Computed values

formula & space group & method & phonon-limited basal-plane resistivity at 300 K [micro-ohm cm] & phonon-limited resistivity along the c axis at 300 K [micro-ohm cm] & electron-phonon interaction constant lambda & mean free path of electrons at 300 K [nm] \\
\hline
LaCu2Al & P63/mmc & r2SCAN meta-GGA & 35.87 & 105.0 & 0.771 & 3.967 \\